Calculated properties

| formula | symmetry | case | method | result | measured |
|---|---|---|---|---|---|
| YGa3N4 | I-42m, tetragonal | - | r2SCAN | unit-cell parameter a 4.738 Å; c-axis length 9.167 Å; mass density 5.716 g cm⁻³; ⟨dNN⟩ 1.995 Å | - |
| barium zirconium oxide | I4/mcm, tetragonal | -3% equibiaxial strain in (001) | PBEsol | unit-cell parameter a 5.720 Å; c-axis length 8.550 Å; mass density 6.565 g cm⁻³; ⟨dNN⟩ 2.202 Å; shortest Zr nearest-neighbour distance 2.052 Å; longest Zr–X distance (X = first-shell neighbor) 2.138 Å | unstrained BaZrO3 (cubic perovskite, Pm-3m): density 6.24 g/cm³ |